Computed values

HSE12s gives NbCoGa2 [#123] (-3% uniaxial strain along [100]) (remark: doubtful) an elastic strain energy of 7.122 meV per atom and a longitudinal stress in uniaxial tension (+) or compression (−) of -4.145 GPa.
r2SCAN predicts that Y3BiO2S4 [#8] has a volume per atom of 19.9 Å3/atom.
SevenNet-0 (machine-learned potential) predicts that ScPdNi4 [#216] (-3% uniaxial strain along [110]) has a frequency of the lowest Γ-point optical mode (negative values denote imaginary frequencies) of 77.16 cm^-1.
HSE06 predicts that Al2PAsO8 [#65] has a frequency of the lowest Γ-point optical mode (negative values denote imaginary frequencies) of 194.1 cm^-1.